Calculated properties

Q: What does r2SCAN+D3(BJ)+SOC give for K5AuCl4 (C2/m, No. 12)?
A: The hole eff. mass (directional harmonic avg.) is 2.051 m₀.

Q: What does r2SCAN+rVV10 give for Cu2ZnSiO4 (C2/m, No. 12) (remark: doubtful)?
A: The hole eff. mass (directional harmonic avg.) is 2.119 m₀.

Q: What does r²SCAN give for La3Al3Ga2SnO14 (P321)?
A: The hole eff. mass (directional harmonic avg.) is 3.086 m₀ and the enthalpy of mixing ΔH_mix from the P321 end members La3Ga5SnO14 and La3Al5SnO14 is 7.455 meV atom⁻¹.

Task: estimate the LDA result for CsMgZn3As3 (Pmm2, No. 25).
Answer: hole eff. mass (directional harmonic avg.) 0.243 m₀

Task: estimate the PBEsol result for AlVO4 (C2/m) (remark: doubtful).
Answer: hole eff. mass (directional harmonic avg.) 3.077 m₀

Q: What does HSE06 give for CsRhSeS (R3m) (remark: doubtful)?
A: The hole eff. mass (directional harmonic avg.) is 1.035 m₀.

Task: estimate the r²SCAN result for Cd6SSe4Te (C2, No. 5).
Answer: hole eff. mass (directional harmonic avg.) 0.271 m₀

Task: estimate the r²SCAN result for AlGaNb2O8 (Cm, No. 8) (remark: doubtful).
Answer: hole eff. mass (directional harmonic avg.) 2.628 m₀